Simulation summary

compound & system & theory & remark & Bader charge on Al in the ground state [e] & Al Bader charge (core-hole state, incl. hole charge) [e] & spread of initial-state Al 2p3/2 binding-energy shifts over like sites (maximum minus minimum) [eV] \\
\hline
pristine AlN(10-10) & surface Al atom (bonded to 3 N, and to O of the adsorbate; 0.1 Å above the adsorbate-free surface's top heavy atom; one of 2 alike) beside reacted H2O2 (split into O2 (on Al) and 2 × H (on N)), coverage 1.08 per nm² & r2SCAN on r2SCAN+rVV10 geometries & other products may be lower & 2.42 & 2.73 & 0.15 \\